## VTaCO in P-6m2
BLYP results
density of electronic states g(E) within roughly 0.2 eV on either side of the Fermi level: 0.752 states/eV per atom
average electron speed at the Fermi level: 2.796 10⁵ m/s

## BaAl2GaSi in I4mm
vdW-DF3-opt2 results
density of electronic states g(E) within roughly 0.2 eV on either side of the Fermi level: 0.434 states/eV per atom

## TiIrAgGa in F-43m, using the TiIrCuGa cell parameters
MS0 results
density of electronic states g(E) within roughly 0.2 eV on either side of the Fermi level: 0.692 states/eV per atom
average electron speed at the Fermi level: 3.452 10⁵ m/s

## C15 NbCr2, (001)-plane biaxial strain: +1%
r2SCAN+rVV10 results
density of electronic states g(E) within roughly 0.2 eV on either side of the Fermi level: 0.982 states/eV per atom
strain energy per atom: 1.879 meV/atom
average in-plane stress (tensile positive): 2.188 GPa

## MgZrRu4 in F-43m, +3% biaxial strain parallel to (001), zero out-of-plane strain
PBEsol results
density of electronic states g(E) within roughly 0.2 eV on either side of the Fermi level: 1.252 states/eV per atom
strain energy per atom: 36.66 meV/atom
average in-plane stress (tensile positive): 11.52 GPa

## WC-type zirconium monosulfide, (10-10)-plane biaxial strain: +1%
PBEsol results
density of electronic states g(E) within roughly 0.2 eV on either side of the Fermi level: 0.113 states/eV per atom
strain energy per atom: 2.903 meV/atom
average in-plane stress (tensile positive): 2.756 GPa

## InGa2Ge in R-3m
mBEEF results
density of electronic states g(E) within roughly 0.2 eV on either side of the Fermi level: 0.414 states/eV per atom
average electron speed at the Fermi level: 11.60 10⁵ m/s

## Cu7Ga in Fm-3m, using the Cu7Si cell parameters
r2SCAN results
remark: doubtful: the k-mesh, or the interpolation on it, may be too coarse
density of electronic states g(E) within roughly 0.2 eV on either side of the Fermi level: 0.236 states/eV per atom

## Mn2CoGa in F-43m, +2.4% biaxial strain parallel to (111), zero out-of-plane strain
MS-PBEl results
density of electronic states g(E) within roughly 0.2 eV on either side of the Fermi level: 0.315 states/eV per atom
average electron speed at the Fermi level: 5.497 10⁵ m/s
spin polarization ratio near the Fermi energy: 59.41 %
maximum site-projected spin moment: 3.614 Bohr magnetons
strain energy per atom: 15.03 meV/atom
average in-plane stress (tensile positive): 8.517 GPa

## Sc2AgZn in P4/mmm
r2SCAN results
density of electronic states g(E) within roughly 0.2 eV on either side of the Fermi level: 0.664 states/eV per atom
average electron speed at the Fermi level: 3.473 10⁵ m/s
direction-averaged Drude plasma frequency: 3.969 eV
basal-plane Drude plasma energy ħω_p: 4.266 eV
intraband plasma energy for polarisation parallel to the c axis: 3.296 eV
orientation-averaged ρλ product: 13.88 10⁻¹⁶ Ω m²

## Y3SbTe2 in P-3m1
LDA results
density of electronic states g(E) within roughly 0.2 eV on either side of the Fermi level: 0.458 states/eV per atom

## WGe in P213, -3% uniaxial strain parallel to [111]
LDA+SOC results
density of electronic states g(E) within roughly 0.2 eV on either side of the Fermi level: 0.609 states/eV per atom

## ScMo5 in C2/m, P = 3 GPa
WC results
density of electronic states g(E) within roughly 0.2 eV on either side of the Fermi level: 0.676 states/eV per atom

## SnSi7 in P3m1, +3.6% biaxial strain in the (0001) plane
revTPSS results
density of electronic states g(E) within roughly 0.2 eV on either side of the Fermi level: 0.070 states/eV per atom

## Fe3As2 in P-3m1
rMS-RPBEl results
density of electronic states g(E) within roughly 0.2 eV on either side of the Fermi level: 0.541 states/eV per atom
spin polarization ratio near the Fermi energy: 4.14 %
maximum site-projected spin moment: 1.909 Bohr magnetons

## LaScSi in I4/mmm
PBEsol results
density of electronic states g(E) within roughly 0.2 eV on either side of the Fermi level: 1.245 states/eV per atom
isotropic shear modulus μ (Hill approximation): 24.75 GPa
Hill Young's modulus EH: 65.76 GPa
C11: 102.6 GPa
C12: 46.57 GPa
C13: 37.44 GPa

## HfGaAl in Imma
r2SCAN results
density of electronic states g(E) within roughly 0.2 eV on either side of the Fermi level: 0.268 states/eV per atom
direction-averaged Drude plasma frequency: 2.155 eV
orientation-averaged ρλ product: 45.81 10⁻¹⁶ Ω m²

## Hf2TiN2 in R-3m, on the lattice of Hf2ZrN2
r2SCAN results
density of electronic states g(E) within roughly 0.2 eV on either side of the Fermi level: 0.445 states/eV per atom
direction-averaged Drude plasma frequency: 2.557 eV
basal-plane Drude plasma energy ħω_p: 2.202 eV
intraband plasma energy for polarisation parallel to the c axis: 3.149 eV
orientation-averaged ρλ product: 26.43 10⁻¹⁶ Ω m²
in-plane ρ0 × λ (⊥ c): 32.29 10⁻¹⁶ Ω m²

## CSiGe2 in Pmm2
HSE06 results
density of electronic states g(E) within roughly 0.2 eV on either side of the Fermi level: 0.185 states/eV per atom
average electron speed at the Fermi level: 10.70 10⁵ m/s

## CGe2Si2 in R3m
r2SCAN+rVV10 results
density of electronic states g(E) within roughly 0.2 eV on either side of the Fermi level: 0.118 states/eV per atom

## HgScAu2Si2 in P-6m2
PBEsol results
density of electronic states g(E) within roughly 0.2 eV on either side of the Fermi level: 0.312 states/eV per atom
isotropic shear modulus μ (Hill approximation): 41.03 GPa
Hill Young's modulus EH: 109.4 GPa
C11: 193.7 GPa
C12: 96.10 GPa
C13: 76.19 GPa

## NaCl-type indium phosphide
PBEsol results
density of electronic states g(E) within roughly 0.2 eV on either side of the Fermi level: 0.531 states/eV per atom
average electron speed at the Fermi level: 7.511 10⁵ m/s

## W6IrAl in Pm-3
MS-B86bl results
density of electronic states g(E) within roughly 0.2 eV on either side of the Fermi level: 0.819 states/eV per atom

## Zr2TaSiC4 in P3m1, (11-20)-plane biaxial strain: -1.5%
v2-sregTM results
density of electronic states g(E) within roughly 0.2 eV on either side of the Fermi level: 0.398 states/eV per atom